## Ge(100)-(2×1), with one SH and one H on each dimer, and every SH on the same side of the row, reaction S-H* + Ti(NMe2)4 → S-Ti(NMe2)3* + HNMe2 (first ligand exchange), 1.28 nm² cell
r2SCAN+rVV10 results
ZPE contribution to the adsorption energy of the precursor state before reaction: 0.01 eV
zero-point energy correction to the reaction energy from the separated reactants to the separated products: 0.10 eV